Al1 Rh2 Zr1 (I4/mmm, #139) was studied in DFT (r2SCAN), where its Bader volume averaged over Rh sites equals 20.9 Å3, its Bader volume averaged over Zr sites equals 12.1 Å3 and its Bader volume averaged over Al sites equals 8.3 Å3.